crystal & symmetry & case & method & result \\
\hline
ZrTe$_3$ & C2/m, monoclinic & (100) slab & r²SCAN+D4 & work function φ 4.95 eV \\
InAlS$_3$ & P6$_1$, hexagonal & (10$\bar{1}$1) slab & r2SCAN & specific surface energy 0.49 J m⁻² \\
Zn(N$_3$)$_2$ & C2, monoclinic & - & HSE06 & calculated bandgap energy 5.25 eV \\
TiOsCl$_6$ & Fdd2, orthorhombic & - & r²SCAN+U & G 20 GPa; elastic modulus 49 GPa \\